Simulation summary

orthorhombic CKN(001) in #59, 21.1 Å film; GGA-PBEsol; computed lowest direct band-gap energy E_dir 4.691 eV
CaSn2Te3 in #164; r²SCAN; computed lowest direct band-gap energy E_dir 0.812 eV
Al3GaN2P2(11-20) in #156, 8.7 Å film; LDA; computed lowest direct band-gap energy E_dir 0.917 eV
GaI2(100) in #5, 8.2 Å film; HSE12s; computed lowest direct band-gap energy E_dir 3.525 eV
I2PdSe in #2; LDA (remark: doubtful: the gap is so narrow that the bands may be crossed or inverted); computed lowest direct band-gap energy E_dir 0.351 eV
Ba2MgP2 in #36; BEEF-vdW; computed lowest direct band-gap energy E_dir 1.294 eV
O6TiZr2(100) in #136, 9.5 Å film; GGA-PBEsol; computed lowest direct band-gap energy E_dir 2.975 eV
MgY2HfO6 in P21/c, (010) surface, 5.7 Å film; HISS; computed lowest direct band-gap energy E_dir 5.131 eV
hexagonal perovskite BaNiO3; GGA-PBEsol; computed lowest direct band-gap energy E_dir 1.155 eV
HfSeHBr in R3m, sheet, 1 layer; HISS+SOC; computed lowest direct band-gap energy E_dir 3.198 eV; hole eff. mass (directional harmonic avg.) 0.464 m₀
CdHgS2 in R3m, (11-20) surface, 4.1 Å film; HSE06@PBE; computed lowest direct band-gap energy E_dir 2.478 eV
LiPSr in #187; r²SCAN; computed lowest direct band-gap energy E_dir 1.511 eV